At the HSE06 on r2SCAN geometries level, an In atom (with a share of the trapped electrons; neighbours O at 2.13, 2.14 and 2.29 Å; nearest metal In at 2.92 Å; 2.65 Å from the defect) at interstitial H (charge -1; as a hydroxyl; nearest metals Zn at 2.4 Å, Ga at 2.6 Å, In at 2.6 Å, In at 2.7 Å and Ga at 2.9 Å) in underdense amorphous InGaZnO4 of density 5.24 g/cm³ (remark: such values missed their lab check, which had only other elements; a learned potential made the glass; metals trap two of the electrons, and in HSE06 such forms are almost never as stable as charge +1) shows a ¹¹⁵In NQCC (C_Q) of 497 MHz and a quadrupole asymmetry parameter η of 0.45.
According to r2SCAN, an In atom (bonded to 6 O; 2.77 Å from the defect) at interstitial H (charge +1; as a hydroxyl; nearest metals Zn at 2.3 Å, Zn at 2.6 Å, Zn at 2.7 Å, In at 2.8 Å and In at 2.8 Å) in amorphous In-Ga-Zn oxide (In:Ga:Zn = 4:2:3) (remark: such values missed their lab check, which had only other elements; a learned potential made the glass) has a ¹¹⁵In NQCC (C_Q) of -160 MHz and a quadrupole asymmetry parameter η of 0.61.